Simulation summary

Within G0W0@ωB97X-D3(BJ)//ωB97X-D3(BJ), gaseous InMe2(dmae) (name: (2-dimethylaminoethoxo)dimethylindium) (remark: not checked against measurements) is found to have a binding energy of occupied level 14 (counted from the highest, with levels of like energy grouped) of 17.0 eV, a binding energy of occupied level 15 (counted from the highest, with levels of like energy grouped) of 19.2 eV, a binding energy of occupied level 16 (counted from the highest, with levels of like energy grouped) of 21.1 eV, a binding energy of occupied level 17 (counted from the highest, with levels of like energy grouped) of 21.2 eV, a binding energy of occupied level 18 (counted from the highest, with levels of like energy grouped) of 23.1 eV and a binding energy of occupied level 19 (counted from the highest, with levels of like energy grouped) of 23.3 eV. gaseous SnH2(NMe2)2 (name: bis(dimethylamido)dihydridotin) was studied in G0W0@ωB97X-D3(BJ)//ωB97X-D3(BJ) (remark: not checked against measurements), where its binding energy of occupied level 14 (counted from the highest, with levels of like energy grouped) equals 20.2 eV, its binding energy of occupied level 15 (counted from the highest, with levels of like energy grouped) equals 22.7 eV and its binding energy of occupied level 16 (counted from the highest, with levels of like energy grouped) equals 27.2 eV. Within G0W0@ωB97X-D3(BJ)//ωB97X-D3(BJ), gaseous BBr3(NHMe2) (name: tribromo(dimethylamine)boron) (remark: not checked against measurements) is found to have a binding energy of occupied level 14 (counted from the highest, with levels of like energy grouped) of 23.0 eV, a binding energy of occupied level 15 (counted from the highest, with levels of like energy grouped) of 23.3 eV, a binding energy of occupied level 16 (counted from the highest, with levels of like energy grouped) of 23.6 eV, a binding energy of occupied level 17 (counted from the highest, with levels of like energy grouped) of 23.9 eV, a binding energy of occupied level 18 (counted from the highest, with levels of like energy grouped) of 24.3 eV and a binding energy of occupied level 19 (counted from the highest, with levels of like energy grouped) of 30.9 eV. Within G0W0@ωB97X-D3(BJ)//ωB97X-D3(BJ), gaseous Al(CH2Ph)Cl2 (name: (benzyl)dichloroaluminium) (remark: not checked against measurements) is found to have a binding energy of occupied level 14 (counted from the highest, with levels of like energy grouped) of 15.1 eV, a binding energy of occupied level 15 (counted from the highest, with levels of like energy grouped) of 15.8 eV, a binding energy of occupied level 16 (counted from the highest, with levels of like energy grouped) of 17.2 eV, a binding energy of occupied level 17 (counted from the highest, with levels of like energy grouped) of 19.2 eV, a binding energy of occupied level 18 (counted from the highest, with levels of like energy grouped) of 19.9 eV and a binding energy of occupied level 19 (counted from the highest, with levels of like energy grouped) of 21.9 eV. Within G0W0@ωB97X-D3(BJ)//ωB97X-D3(BJ), gaseous InCl2(NC4H8) (name: dichloro(pyrrolidino)indium) (remark: not checked against measurements) is found to have a binding energy of occupied level 14 (counted from the highest, with levels of like energy grouped) of 16.3 eV, a binding energy of occupied level 15 (counted from the highest, with levels of like energy grouped) of 17.1 eV, a binding energy of occupied level 16 (counted from the highest, with levels of like energy grouped) of 19.4 eV, a binding energy of occupied level 17 (counted from the highest, with levels of like energy grouped) of 19.5 eV, a binding energy of occupied level 18 (counted from the highest, with levels of like energy grouped) of 23.4 eV and a binding energy of occupied level 19 (counted from the highest, with levels of like energy grouped) of 23.8 eV. Within G0W0@ωB97X-D3(BJ)//ωB97X-D3(BJ), gaseous In(MeCp) (name: (methylcyclopentadienyl)indium) (remark: not checked against measurements) is found to have a binding energy of occupied level 14 (counted from the highest, with levels of like energy grouped) of 22.0 eV, a binding energy of occupied level 15 (counted from the highest, with levels of like energy grouped) of 23.5 eV, a binding energy of occupied level 16 (counted from the highest, with levels of like energy grouped) of 23.5 eV, a binding energy of occupied level 17 (counted from the highest, with levels of like energy grouped) of 23.8 eV and a binding energy of occupied level 18 (counted from the highest, with levels of like energy grouped) of 26.6 eV. gaseous SnCl4(NCMe) (name: (acetonitrile)tetrachlorotin) was studied in G0W0@ωB97X-D3(BJ)//ωB97X-D3(BJ) (remark: not checked against measurements), where its binding energy of occupied level 14 (counted from the highest, with levels of like energy grouped) equals 26.1 eV and its binding energy of occupied level 15 (counted from the highest, with levels of like energy grouped) equals 29.9 eV. gaseous SbH2Ph (name: dihydrido(phenyl)antimony) was studied in G0W0@ωB97X-D3(BJ)//ωB97X-D3(BJ) (remark: not checked against measurements), where its binding energy of occupied level 14 (counted from the highest, with levels of like energy grouped) equals 23.5 eV and its binding energy of occupied level 15 (counted from the highest, with levels of like energy grouped) equals 26.4 eV. gaseous AlMe2(OiPr) (name: isopropoxodimethylaluminium (DMAI)) was studied in G0W0@ωB97X-D3(BJ)//ωB97X-D3(BJ) (remark: not checked against measurements), where its binding energy of occupied level 14 (counted from the highest, with levels of like energy grouped) equals 21.9 eV, its binding energy of occupied level 15 (counted from the highest, with levels of like energy grouped) equals 22.4 eV, its binding energy of occupied level 16 (counted from the highest, with levels of like energy grouped) equals 24.3 eV and its binding energy of occupied level 17 (counted from the highest, with levels of like energy grouped) equals 30.1 eV. Within G0W0@ωB97X-D3(BJ)//ωB97X-D3(BJ), gaseous CF3NF2 (name: pentafluoromethylamine) (remark: not checked against measurements) is found to have a binding energy of occupied level 14 (counted from the highest, with levels of like energy grouped) of 39.8 eV and a binding energy of occupied level 16 (counted from the highest, with levels of like energy grouped) of 41.2 eV. gaseous Al(CF3)Cl2 (name: dichloro(trifluoromethyl)aluminium) was studied in G0W0@ωB97X-D3(BJ)//ωB97X-D3(BJ) (remark: not checked against measurements), where its binding energy of occupied level 14 (counted from the highest, with levels of like energy grouped) equals 38.1 eV and its binding energy of occupied level 15 (counted from the highest, with levels of like energy grouped) equals 40.5 eV. Within G0W0@ωB97X-D3(BJ)//ωB97X-D3(BJ), gaseous SnMe3(dmp) (name: (3-dimethylaminopropyl)trimethyltin) (remark: not checked against measurements) is found to have a binding energy of occupied level 14 (counted from the highest, with levels of like energy grouped) of 18.8 eV, a binding energy of occupied level 15 (counted from the highest, with levels of like energy grouped) of 20.2 eV, a binding energy of occupied level 16 (counted from the highest, with levels of like energy grouped) of 21.4 eV, a binding energy of occupied level 17 (counted from the highest, with levels of like energy grouped) of 22.0 eV, a binding energy of occupied level 18 (counted from the highest, with levels of like energy grouped) of 23.0 eV and a binding energy of occupied level 19 (counted from the highest, with levels of like energy grouped) of 24.5 eV. Within G0W0@ωB97X-D3(BJ)//ωB97X-D3(BJ), gaseous AlH2(NEtMe) (name: (ethylmethylamido)dihydridoaluminium) (remark: not checked against measurements) is found to have a binding energy of occupied level 14 (counted from the highest, with levels of like energy grouped) of 23.9 eV and a binding energy of occupied level 15 (counted from the highest, with levels of like energy grouped) of 27.4 eV.